Computed values

formula; space group; case; theory; remark; average lattice thermal conductivity at 300 K (r2SCAN+U) [W/m·K]; minimum over directions of the lattice thermal conductivity κl at 300 K from Boltzmann transport using r2SCAN with a Hubbard U correction [W/m·K]; ratio of κph along the most conductive direction to that along the least conductive (300 K, Boltzmann equation, r²SCAN+U)
triclinic NiCr2O7; P-1; temperature: 300; Boltzmann equation in r2SCAN+U; without scattering by spins; 1.75; 1.39; 1.43
orthorhombic Lu2CrSbO7; Imma; temperature: 300; Boltzmann equation in r2SCAN+U; without scattering by spins; 2.13; 1.98; 1.19
Ba6Mn5O15; R32; temperature: 300; Boltzmann equation in r2SCAN+U; without scattering by spins; 2.94; 2.28; 1.88
Cu4O3; I41/amd; temperature: 300; Boltzmann equation in r2SCAN+U; without scattering by spins; 14.2; 10.30; 1.57